{"formula": "Na4Ga3Ge3O12(BH4)", "sg": "#218", "xc": "r2SCAN", "modulus of rigidity (G) [GPa]": 21, "Young's modulus of elasticity [GPa]": 56}